amorphous indium-zinc oxide (1:1 In:Zn), In atom (neighbours O at 2.06, 2.16, 2.27 and 2.36 Å; H at 1.83 and 2.04 Å; nearest metal Zn at 3.38 Å; 1.83 Å from the defect) at an O vacancy holding two H (charge 0; as two H on metals; the missing O was bonded to 4 In; nearest metals In at 2.1 Å, In at 2.1 Å, In at 2.3 Å, In at 2.5 Å and In at 3.5 Å)
functional: r2SCAN ΔSCF
remark: not checked against measurements; a learned potential made the glass; includes a lasting rearrangement of the glass
In 3d core-level binding energy shift relative to the In average in the defect-free film: -0.02 eV

amorphous In-Ga-Zn-O (In:Ga:Zn = 4:2:3), In atom (neighbours O at 2.15, 2.16, 2.17, 2.30 and 2.31 Å; H at 1.85 Å; nearest metal Ga at 3.12 Å; 1.85 Å from the defect) at an O vacancy holding two H (charge 0; as two H on metals; the missing O was bonded to 4 In; nearest metals In at 2.1 Å, In at 2.2 Å, In at 2.6 Å, In at 2.6 Å and In at 3.3 Å)
functional: HSE06 ΔSCF on r2SCAN geometries
remark: not checked against measurements; a learned potential made the glass
In 3d core-level binding energy shift relative to the In average in the defect-free film: 0.06 eV

reduced-density amorphous InGaZnO4 (ρ = 4.75 g cm⁻³), In atom (with a share of the trapped electrons; neighbours O at 2.14, 2.14 and 2.18 Å; nearest metal In at 2.96 Å; 1.87 Å from the defect) at an O vacancy (charge 0; the missing O was bonded to 3 In; nearest metals In at 1.9 Å, In at 2.0 Å, In at 3.0 Å, Zn at 3.3 Å and In at 3.6 Å)
functional: HSE06 ΔSCF on r2SCAN geometries
remark: not checked against measurements; a learned potential made the glass
In 3d core-level binding energy shift relative to the In average in the defect-free film: -0.67 eV

cubic indium sesquioxide, (O(i) + O(i)) complex, charge 0, atom: In with 7 O at 2.16 to 2.22 Å, 2.2 Å from the defect
functional: PBEsol ΔSCF on r2SCAN geometries
remark: such values missed their lab check, which had only other elements
In 3d BE shift referenced to the same crystallographic site in the pristine host: -0.04 eV
ΔEB(In 3d) relative to the perfect-crystal In site average: -0.03 eV

amorphous In-Ga-Zn oxide (In:Ga:Zn = 10:1:1), In atom (neighbours O at 2.13, 2.19, 2.20, 2.23 and 2.26 Å; H at 1.92 Å; nearest metal In at 3.22 Å; 1.92 Å from the defect) at an O vacancy holding one H (charge +1; as H on metal; the missing O was bonded to 2 In, 1 Ga and 1 Zn; nearest metals In at 2.1 Å, Zn at 2.2 Å, In at 2.2 Å, Ga at 2.4 Å and In at 3.6 Å)
functional: r2SCAN ΔSCF
remark: not checked against measurements; a learned potential made the glass; without the cell's charged background, about 0.2 eV higher per unit of positive charge
In 3d core-level binding energy shift relative to the In average in the defect-free film: 0.29 eV

amorphous indium-gallium oxide (1:1 In:Ga), In atom (with a share of the trapped electrons; neighbours O at 2.14, 2.16 and 2.17 Å; nearest metal Ga at 2.67 Å; 3.5 Å from the defect) at interstitial H (charge -1; as a hydroxyl; nearest metals Ga at 2.4 Å, Ga at 2.5 Å, In at 2.7 Å, In at 2.7 Å and Ga at 2.7 Å)
functional: LAK ΔSCF on r2SCAN geometries
remark: not checked against measurements; a learned potential made the glass; metals trap two of the electrons, and in HSE06 such forms are almost never as stable as charge +1; includes a lasting rearrangement of the glass; without the cell's charged background, about 0.2 eV higher per unit of positive charge
In 3d core-level binding energy shift relative to the In average in the defect-free film: -0.51 eV

amorphous In-Ga-Zn-O (In:Ga:Zn = 5:1:6), In atom (neighbours O at 2.04, 2.09, 2.09 and 2.12 Å; nearest metal Zn at 3.02 Å; 2.4 Å from the defect) at an O vacancy (charge +2; the missing O was bonded to 2 In and 2 Zn; nearest metals Zn at 2.0 Å, Zn at 2.4 Å, In at 2.4 Å, In at 2.7 Å and Zn at 3.0 Å)
functional: LAK ΔSCF on r2SCAN geometries
remark: not checked against measurements; a learned potential made the glass; without the cell's charged background, about 0.2 eV higher per unit of positive charge
In 3d core-level binding energy shift relative to the In average in the defect-free film: 0.49 eV

amorphous In-Ga-Zn-O (In:Ga:Zn = 1:1:2), In atom (neighbours O at 2.10, 2.14, 2.19, 2.20, 2.22 and 2.30 Å; nearest metal Zn at 2.96 Å), pristine, quenched model 1
functional: HSE06 ΔSCF on r2SCAN geometries
remark: not checked against measurements; a learned potential made the glass
In 3d core-level binding energy shift relative to the In average in the defect-free film: -0.32 eV